Ir_i in amorphous NbN, relaxed from the largest voids, mean over sites by r2SCAN meta-GGA (remark: this method missed its lab check; a learned potential made the glass; other atoms move most in some hops; an estimate, as the glass settled further at some sites; the glass settled further at some sites; single hops understate the barrier to diffusion) => E_sol(TS) of the lowest-barrier hop, ref. bulk Ir 2.60 eV